Simulation summary

compound  symmetry  system  theory  remark  surface energy [J/m²]
Na2TiNi2S4  C2/m  (010) surface, 3.5 Å film  SevenNet-0 (machine-learned potential)  -  0.30
Zr6GaBi2  P-62m  (10-10) surface, 19.9 Å film  hybrid DFT (HSE06)  doubtful: it includes the strain energy of another functional's geometry  1.52
(11-20)-oriented Ba2Zn2SiSn surface  #187  6.7 Å slab  hybrid DFT (HSE06)  doubtful: it includes the strain energy of another functional's geometry  0.75
(0001)-oriented MgPt3Ga3 surface  #148  11.5 Å slab  DFT (r2SCAN)  -  1.10
(110)-oriented RhPd5 surface  #123  3.9 Å slab  PET-MAD-S 1.6 (machine-learned potential)  -  1.91
(11-20)-oriented Au3In3BiSb2 surface  #156  9.3 Å slab  DFT (PBEsol)  -  0.54
(11-20)-oriented Ca2SF2 surface  #164  9.7 Å slab  SG4  doubtful: it includes the strain energy of another functional's geometry  0.72
(0001)-oriented Cu3Sn surface  #194  8.5 Å slab  PET-MAD-S 1.6 (machine-learned potential)  -  1.08
(100)-oriented Co3NiSiGe surface  #31  5.5 Å slab  hybrid DFT (HSE06)  doubtful: it includes the strain energy of another functional's geometry  1.42
(100)-oriented CaIrGa3 surface  #107  8.4 Å slab  r2SCAN-L  doubtful: it includes the strain energy of another functional's geometry  0.90
(100)-oriented Co3Pt3Ni2 surface  #71  3.6 Å slab  PET-OMat-S (machine-learned potential)  -  2.14
(11-20)-oriented LuCuSi surface  #194  4.1 Å slab  DFT (r2SCAN)  -  1.66